{"compound": "In3Al3P5As", "space_group": "Cm, no. 8", "system": "lattice fixed to that of In3Al3P5Sb", "method": "r2SCAN+D4", "calculated direct band gap [eV]": 1.778}
{"compound": "rhombohedral BTO", "space_group": "R3m, no. 160", "system": "under uniaxial strain of -2.4% in the [1-100] direction", "observed": "unstrained BaTiO3 (tetragonal, P4mm): smallest direct gap = 3.13 eV (single crystal, 298 K, from k^2 extrapolation, optical absorption edge)", "method": "HSE06", "calculated direct band gap [eV]": 4.038}
{"compound": "ordered Cs0.5Rb0.5Te", "space_group": "Pmc21, no. 26", "system": "biaxially strained by -2% in the (001) plane", "method": "HSE06", "calculated direct band gap [eV]": 1.744}
{"compound": "Ca3S2Se", "space_group": "P-3m1, no. 164", "method": "AM05", "calculated direct band gap [eV]": 2.921}